Compound; Space group; Theory; Average DOS within approximately ±0.4 eV of the Fermi level [states/eV per atom]
Sr2Cu3O5; #65; GAM; 0.279